First-principles data

compound & symmetry & theory & remark & result \\
\hline
GaInPAs & No. 160 & DFT-PBE & - & density 4.806 g/cm³; mean distance to the nearest neighbour 2.461 Å; lattice constant a 4.140 Å; lattice constant c 20.28 Å; mean distance from the As site to its 4 nearest neighbours 2.559 Å \\
Ba2LuSbO6 & Fm-3m & DFT-PBEsol & doubtful & density 7.679 g/cm³ \\